DFT results

Calculations on reacted AlHMe2 (split into CH4Al (on Si) and CH3 (on Si)) on Si(100)-p(2×2) (clean, buckled dimers) (θ = 0.85 nm⁻²) with r²SCAN on r²SCAN+rVV10 geometries (remark: other products may be lower) yield an adsorbate-induced vacuum level shift relative to the adsorbate-free surface of -0.55 eV.

Calculations on the adsorbed product of the step O-H* + O-SiPh(OMe)2* → (O)2SiPh(OMe)* + MeOH (earlier: SiPh(OMe)3 binds at O-H and loses OMe as MeOH) on a-SiO$_2$ with OH coverage of 4.1 nm⁻² (θ = 0.69 nm⁻²) with r²SCAN on r²SCAN+rVV10 geometries (remark: one small patch, and a learned potential made the glass; the surface is metastable, as it has a lower form; the product may have lower forms) yield an adsorbate-induced vacuum level shift relative to the adsorbate-free surface of -0.57 eV.

Calculations on the adsorbed product of the step O-GaEt2* + H2O → O-GaEt(OH)* + C2H6 (earlier: GaEt3 binds at O-H and loses Et as C2H6) on hydroxylated wurtzite ZnO(0001), with 5.6 bridging OH per nm² (coverage 0.92 per nm²) with r²SCAN on r²SCAN+rVV10 geometries (remark: the slab has an unscreened polarization field; the product may have lower forms) yield an adsorbate-induced vacuum level shift relative to the adsorbate-free surface of 0.89 eV.

With r²SCAN on r²SCAN+rVV10 geometries, we obtain for the adsorbed product of the step O-AlMeCl* + H2O → O-AlCl(OH)* + CH4 (earlier: AlMe2Cl monomer binds at O-H and loses Me as CH4) on amorphous InGaZnO4 with 6.9 OH per nm² (coverage 0.86 per nm²) (remark: one small patch, and a learned potential made the glass; the surface is metastable, as it has a lower form; the product may have lower forms) an adsorbate-induced vacuum level shift relative to the adsorbate-free surface of 0.49 eV.

With r²SCAN on r²SCAN+rVV10 geometries, we obtain for intact adsorbed TiF4 on β-Si$_3$N$_4$ (0001) facet functionalized with NH$_2$ at 6.0/nm² and NH at 6.0/nm² (θ = 0.67 nm⁻²) an adsorbate-induced vacuum level shift relative to the adsorbate-free surface of 1.01 eV.

With r²SCAN on r²SCAN+rVV10 geometries, we obtain for the adsorbed product of the step O-H* + O-HfCl3* → (O)2HfCl2* + HCl (earlier: HfCl4 binds at O-H and loses Cl as HCl) on hydroxylated monoclinic HfO$_2$(-111) surface (2.3 terminal OH/nm², 2.3 bridging OH/nm²) (θ = 0.76 nm⁻²) (remark: the product may have lower forms) an adsorbate-induced vacuum level shift relative to the adsorbate-free surface of 0.33 eV.

Calculations on reacted Hf(NEtMe)4 (turned into C12H33HfN4 (with H from the slab, on O and Zr)) on hydroxylated monoclinic ZrO2(-111), with 4.5 bridging OH per nm² (coverage 0.75 per nm²) with r²SCAN on r²SCAN+rVV10 geometries (remark: other products may be lower) yield an adsorbate-induced vacuum level shift relative to the adsorbate-free surface of -0.51 eV.

Calculations on the adsorbed product of the step MoO2Cl* → MoO2* + Cl* (earlier: MoO2Cl2 dissociates at its bond to Cl) on clean anatase TiO$_2$(101) surface (θ = 0.86 nm⁻²) with r²SCAN on r²SCAN+rVV10 geometries (remark: the product may have lower forms) yield an adsorbate-induced vacuum level shift relative to the adsorbate-free surface of 0.83 eV.

Calculations on reacted acetic acid (turned into C2H5O2 (with H from the slab, on Si)) on Si$_{0.5}$Ge$_{0.5}$(100)-(2×1):H with one H per dimer atom (θ = 0.82 nm⁻²) with r²SCAN on r²SCAN+rVV10 geometries (remark: one random arrangement of the alloy; other products may be lower) yield an adsorbate-induced vacuum level shift relative to the adsorbate-free surface of -0.34 eV.

With r²SCAN on r²SCAN+rVV10 geometries, we obtain for reacted SiCl4 (split into Cl3Si (on F) and Cl (on Al)) on AlN(0001) with 75% F coverage relative to the top-layer Al sites (θ = 1.00 nm⁻²) (remark: the slab has an unscreened polarization field; other products may be lower) an adsorbate-induced vacuum level shift relative to the adsorbate-free surface of -0.40 eV.

Calculations on the adsorbed product of the step O-H* + AlMe2(OiPr) → O-AlMe(OiPr)* + CH4 on hydroxylated α-Al$_2$O$_3$(0001) termination with 15.3 μ-OH/nm² (θ = 0.73 nm⁻²) with r²SCAN on r²SCAN+rVV10 geometries (remark: the product may have lower forms) yield an adsorbate-induced vacuum level shift relative to the adsorbate-free surface of 0.51 eV.